[r2SCAN+rVV10] rock-salt InN (space group Fm-3m): density = 8.56 g/cm³, energy above competing phases = 133 meV/atom, cohesive energy = 3.74 eV/atom [measured: InN (P63mc): density = 6.81 g/cm³ (298 K), cohesive energy = 175.2 kcal/mol]
[r2SCAN+U] MnFeO(BO3) (space group No. 62), (1 2 -1) surface: surface energy = 1.03 J/m2
[r2SCAN] TiFeCo4Si2(1 1 2) surface (space group No. 123): surface energy = 2.41 J/m2
[r2SCAN] Cu12PtO4(PO4)3 (space group Cm) (remark: the magnetic order is undecided): largest atomic moment = 0.28 μB, magnetisation = 0.03 T, size of the spin polarisation at Fermi level = 97 %